First-principles data

NaHgRhF6 [P-31c] | r²SCAN | mean net atomic charge of Na from Bader analysis: 0.90 e | mean net atomic charge of Hg from Bader analysis: 1.39 e | mean net atomic charge of Rh from Bader analysis: 1.68 e | mean net atomic charge of F from Bader analysis: -0.66 e
monoclinic Cs₂TiI₄F₂ [C2/m, No. 12] | r2SCAN+rVV10 | me*[010]: 1.2 m₀ | electron effective mass in a direction tilted 7 degrees from the a axis: 17 m₀